First-principles data

Compound, Symmetry, Case, Theory, Remark, Interaction energy of the pair (negative for attraction) [eV]
Cs3Li3Fe3AsS5, P1, far pair, r2SCAN+rVV10, doubtful: it includes the strain energy of another functional's geometry, -0.032
Ni7PdPt8, No. 69, near pair, hybrid DFT (HSE06), doubtful: it includes the strain energy of another functional's geometry, -0.005